{"compound": "YLaRbKTeS3", "space_group": "Pm", "method": "DFT-r2SCAN", "hole mass (harmonic mean over directions) [m_e]": 0.573, "highest zone-centre vibration of the computed cell [cm⁻¹]": 248.3, "energy of mixing from KRbLaYTe4 and KRbLaYS4 in the P2/m structure [meV/atom]": 17.62}
{"compound": "InWHf2", "space_group": "P4/mmm", "method": "rSCAN", "density of states within about 0.2 eV of the Fermi level [states/eV per atom]": 0.460, "mean Fermi velocity [10⁵ m/s]": 4.938}
{"compound": "GaPt", "space_group": "P63/mmc", "method": "WC", "remark": "doubtful", "mean Fermi velocity [10⁵ m/s]": 10.21}
{"compound": "Cr3Si", "space_group": "Fm-3m", "system": "uniaxial strain ∥ [001]: +1.6%, transverse dimensions constant", "method": "DFT-PBEsol", "lowest optical phonon at the zone centre (negative if imaginary) [cm⁻¹]": 173.8}